Simulation summary

[HSE06 at r2SCAN's lattice] wurtzite AlN (P63mc), S on N's site next to Si on Al's site, charge +1, Cs symmetry: mean distance from Si to 3 N neighbours (for the defect's Si) = 1.777 Å